amorphous Si$_{28}$B$_{24}$N$_{54}$C$_{8}$H$_{10}$ cell representing SiBCN with 8 at.% H, reaction B-C + CH3OH → B-OCH3 + H-C of one molecule with one B-C bond, one typical scissile bond (1.6 Å), attack at B bearing 2 N and 1 C, leaving-group C attached to 2 B and 2 Si at 92°, 118° and 121° to the scissile bond; PBE0-D3(BJ) on r2SCAN+rVV10 geometries (remark: the same calculation in r2SCAN+rVV10 missed its lab check on reaction energies; the glass is a bond-switching model; this glass's gap and easiest reactions may be those of defects); reaction energy (from the free gas and the empty glass, negative if favourable) 1.21 eV
bare WC(0001), ending in W, ordered monolayer of the amine C4H11N (R-NH2 → RNH2*, R = butyl), 4.55 molecules per nm², 1 per cell; optB88-vdW on rev-vdW-DF2 geometries (remark: not checked against measurements; noisy by about 0.05 eV); work function of the uncoated surface 5.07 eV
Si0.5Ge0.5(100)-(2×1), with one H on each dimer atom, etch step (*GeH)(*Si)2SiH + Cl2(g) → (*Si)2SiHCl + *GeHCl (Cl2 breaking the Si-Ge dimer bond), at the Si that starts bonded to H at 1.49, Si at 2.35, Si at 2.36 and Ge at 2.46 Å, whose 2.46 Å bond breaks, 1.22 nm² cell; r2SCAN+rVV10 (remark: one random arrangement of the alloy); zero-point correction to the activation barrier (from the adsorbed state) 0.00 eV; zero-point correction to the transition-state energy (relative to the separated reactants) 0.00 eV; zero-point correction to the adsorption energy before reaction 0 eV
the reaction SiICH3* → CH3* + SiI* on Si/Ti-terminated C54-TiSi2(131) (axes a < b < c); rev-vdW-DF2; C-Si distance in the transition state (breaking bond) 2.27 Å; magnitude of the transition state's imaginary frequency (rigid slab) 250 cm-1; net Bader charge on the adsorbate in the transition state -0.69 e; zero-point correction to the forward barrier -0.06 eV
baddeleyite-type HfO$_{2}$, Zr–N defect pair ($\mathrm{Zr_{Hf}}$–$\mathrm{N_{i}}$), charge +2, spin 1/2, about C1 symmetry, nucleus: O with 3 Hf at 2.08 to 2.26 Å and 1 Zr at 2.20 Å, 2.42 Å from the atom with the most spin; hybrid DFT (HSE06); principal ¹⁷O hyperfine value (smallest in size) -9.16 MHz; principal ¹⁷O hyperfine value (middle in size) -9.17 MHz; principal ¹⁷O hyperfine value (largest in size) -19.8 MHz; core-polarization part of the isotropic ¹⁷O hyperfine coupling 2.49 MHz
CHCHCCHCH$_{2}$CHC(a) → CCHCH$_{2}$CHCCHC(a) + H(a) on the Pt(111) facet; harmonic transition-state theory on RPBE//rev-vdW-DF2; log10 of the forward rate constant in s⁻¹ (200 °C) 4.2; log10 of the forward rate constant in s⁻¹ (300 °C) 5.8; log10 of the forward rate constant in s⁻¹ (400 °C) 6.9; log10 of the backward rate constant in s⁻¹ (300 °C, per site at unit coverages) 7.1
aqueous cleavage of the Si-O bond of Si(C(CH3)3)(OH)2-OSiH3 (a cluster model of a low-k film or a silane's monolayer) by water, associative mechanism, in pure water, 3 extra water molecules treated explicitly; PBE0-D3(BJ)/SMD//B3LYP-D4 (remark: this method missed its lab check); Gibbs energy of the reactant complex relative to the separated reactants (25 °C) 6.6 kJ/mol; Gibbs energy of the intermediate relative to the separated reactants (adduct, 25 °C) 115.3 kJ/mol; Gibbs energy of the product complex relative to the separated reactants (25 °C) 21.6 kJ/mol
the reaction P(CH3)2* → PCH3* + CH3* on Al/Cu-terminated η2-CuAl(001) (axes b < c < a); harmonic transition-state theory on RPBE//rev-vdW-DF2; log10 of the forward rate constant in s⁻¹ (200 °C) -5.9; log10 of the forward rate constant in s⁻¹ (300 °C) -2.5; log10 of the forward rate constant in s⁻¹ (400 °C) -0.2; log10 of the backward rate constant in s⁻¹ (300 °C, per site at unit coverages) -5.8
c-In$_{2}$O$_{3}$, As in an interstitial position ($\mathrm{As_{i}}$), net charge +3 e; r2SCAN + T-matrix (remark: not checked against measurements; the defect's scattering is probably a little low; a charged defect's resonance can depend on the cell's size; rough, as an atom is too loosely held to be harmonic); lowest resonant phonon-scattering frequency (sharp or broad, from the scattering phase shifts) 0.84 THz
gaseous BMe3(thf), name: trimethyl(tetrahydrofuran)boron; binary-encounter-Bethe (BEB) theory on Hartree-Fock orbitals with an ωB97M-V threshold (remark: this method missed its lab check); peak total electron-impact ionization cross section 22.2 Å²
cyclo[CH$_{2}$CH$_{2}$CH$_{2}$CH$_{2}$CH]* + * → cyclo[CH$_{2}$CH$_{2}$CH$_{2}$CHCH]* + H* on Al-terminated ZrAl$_{3}$(110) in the D0_23 structure; r2SCAN+rVV10//rev-vdW-DF2 (remark: the same calculation in rev-vdW-DF2 missed its lab check); activation barrier from the adsorbed reactant 1.01 eV
h-BN, Mg–H defect pair ($\mathrm{Mg_{B}}$–$\mathrm{H_{i}}$), at the measured lattice, charge +1, spin 1/2, about C1 symmetry, nucleus: H with 1 N at 1.02 Å and 1 Mg at 2.12 Å, part of the defect, 2.28 Å from the atom with the most spin; hybrid DFT (HSE06); principal ¹H hyperfine value (smallest in size) 1.97 MHz; principal ¹H hyperfine value (middle in size) -6.26 MHz; principal ¹H hyperfine value (largest in size) 11.2 MHz
C-type Dy₂O₃, copper substituting for dysprosium, Wyckoff 8a site with 6 O neighbours, mean distance 2.28 Å, chemical potentials set to the elemental phases; hybrid DFT (HSE06) (remark: the guest's 4f shell is frozen; not checked against measurements); formation energy with Fermi level in mid gap 8.44 eV; most stable charge with Fermi level in mid gap -1 e; formation energy with Fermi level at valence band top (charge +2) 8.62 eV; formation energy with Fermi level at valence band top (charge +1) 8.95 eV; formation energy with Fermi level at valence band top (charge 0) 9.45 eV; formation energy with Fermi level at valence band top (charge -1) 11.17 eV
InP in F-43m, ordered alloy with Si on 1 of 8 P sites, neutral In8P7Si cell of symmetry F-43m, in shear on (111) along [11-2], other stresses relaxed; DFT (PBEsol); true shear stress (at 1.4% shear strain) 0.23 GPa; true shear stress (at 3.5% shear strain) 0.59 GPa; true shear stress (at 7% shear strain) 1.16 GPa; true shear stress (at 10.5% shear strain) 1.73 GPa; true shear stress (at 14% shear strain) 2.23 GPa; true shear stress (at 17.5% shear strain) 2.66 GPa
hafnon (HfSiO$_{4}$), P–H defect pair ($\mathrm{P_{Si}}$–$\mathrm{H_{i}}$), charge -1, spin 1/2, about C1 symmetry, nucleus: O with 1 P at 1.78 Å and 2 Hf at 2.09 to 2.23 Å, 1.78 Å from the atom with the most spin; r2SCAN on HSE06 geometries (remark: this charge is never the stable one; in a test radical the isotropic part was over 25% off the all-electron value); isotropic ¹⁷O hyperfine coupling a -110 MHz; axial ¹⁷O hyperfine coupling b (A∥ = a + 2b) -11.8 MHz
(0001) surface of AlN with three fluorine atoms for every four outermost aluminum atoms, W atom (bonded to 6 F, and to F of the surface) of intact adsorbed WF6, surface concentration Γ = 1.00 nm⁻²; PBEsol ΔSCF on r2SCAN+rVV10 geometries (remark: its lab check passed, but had no case like this; the slab has an unscreened polarization field; the slab's own field lowers the top's lines by roughly 0.55 eV against the substrate's; its calibration, in a metal, may not carry over; a bond of the surface opens; less sure, as electrons probably drifted into a level that the hole pulls down; functionals disagree widely; less sure for a transition metal in a compound); core-level W 4f7/2 binding energy (from the vacuum level of the adsorbate-free surface, calibrated to one measured line) 44.22 eV
intermediate of the gas-phase protolysis Ru(CH2CHCH2)2(cod) + HI → Ru(CH2CHCH2)(cod)I + CH3CHCH2, singlet, whose only reacting bonds are the old Ru-C and the new H-C; cod: 1,5-cyclooctadiene; ωB97X-D3(BJ); entropy at 298 K and 1 bar relative to the separated reactants -131.9 J/(mol K); Ru-H distance (additional bond between the two reactants) 1.91 Å; Ru-H Mayer bond order (additional bond between the two reactants) 0.25; total Hirshfeld charge on the first reactant's atoms 0.64 e
NiSi in Pnma, no. 62, Br in an interstitial position ($\mathrm{Br_{i}}$), Br kicks out one Si and occupies its site, HBr and H$_{2}$ partial pressures of 1 bar each, neglecting compound formation; RPBE on rescaled r2SCAN geometries (remark: not checked against measurements; the small cell strains the interstitial, raising its energy); log10 of the solubility in Br atoms per host atom (100 °C) -83.2; log10 of the solubility in Br atoms per host atom (400 °C) -48.5; log10 of the solubility in Br atoms per host atom (800 °C) -32.3
amorphous InGaO_x (In/Ga = 1/2), H atom (neighbours Ga at 1.63 Å (which has 4 O), Ga at 1.95 Å (5 O); nearest O at 2.44 and 2.44 Å) at interstitial H (charge -1; as H on metal; nearest metals Ga at 1.6 Å, Ga at 2.0 Å, Ga at 2.9 Å, Ga at 3.0 Å and In at 3.1 Å); LAK on r2SCAN geometries (remark: such values missed their lab check, which had only other elements; a learned potential made the glass; usually not the lowest form at this charge); quadrupole coupling C_Q of ²H 0.070 MHz; field-gradient asymmetry η 0.17
amorphous InGaZnO_x (In/Ga/Zn molar ratio 2/1/1), O atom (neighbours Ga at 1.82 Å (which has 4 O), Zn at 1.92 Å (4 O), In at 2.06 Å (5 O)), non-defective cell, melt-quench realization 7, spectrum broadened by 1 eV, photon energies calibrated using the experimental ZnO peak; r2SCAN with half a core hole (remark: such values missed their lab check; a learned potential made the glass); onset of the O K-edge absorption (where the cross-section reaches 0.25 Mb) 532.31 eV; centroid of the O K-edge absorption (over 528 to 548 eV) 538.91 eV; peak energy of the O K-edge absorption (1st of 4 peaks) 534.6 eV; peak energy of the O K-edge absorption (2nd of 4 peaks) 536.5 eV; peak energy of the O K-edge absorption (3rd of 4 peaks) 539.2 eV; peak energy of the O K-edge absorption (4th of 4 peaks) 543.8 eV
fluorinated α-Al$_{2}$O$_{3}$(0001) with 15.3×10¹⁴ F/cm², ligand transfer F* + SiFCl3 → Cl* + SiF2Cl2, which hands Cl to a top Al atom (originally bonded to 3 O and 3 F), cell area 1.37 nm²; rev-vdW-DF2//r2SCAN+rVV10 (remark: r2SCAN+rVV10 missed its lab check on barriers; a surface atom is also pulled from its site); activation barrier (from the adsorbed state) 3.12 eV; transition-state energy (relative to the separated reactants) 2.87 eV; reverse barrier (from the adsorbed products) 1.11 eV; overall barrier (largest rise from any state to a later one, desorption included) 3.12 eV
amorphous InGaZnO_x (In/Ga/Zn molar ratio 2/3/1), In atom (bonded to 5 O at 2.09 to 2.24 Å), defect-free, melt-quenched sample 8; HSE06 on r2SCAN geometries (remark: such values missed their lab check, which had only other elements; a learned potential made the glass); quadrupole coupling C_Q of ¹¹⁵In 175 MHz
MoI* on tetragonal MoSi$_{2}$(110) (Mo/Si termination); rev-vdW-DF2 (remark: this method missed its lab check); formation energy (against Mo(s), HI(g) and H2(g)) -0.45 eV
amorphous GaZnO_x (Ga/Zn = 5/1), Ga atom (bonded to 4 O; to 5 O without the defect; 3.30 Å from the defect) at an O vacancy holding one H (charge -1; as H on metal; the missing O was bonded to 2 Ga and 2 Zn; nearest metals Zn at 1.6 Å, Ga at 1.8 Å, Ga at 2.1 Å, Zn at 2.2 Å and Ga at 3.2 Å); DFT (r2SCAN) (remark: such values missed their lab check; a learned potential made the glass; metals trap two of the electrons); quadrupole coupling C_Q of ⁷¹Ga -21.1 MHz; field-gradient asymmetry η 0.80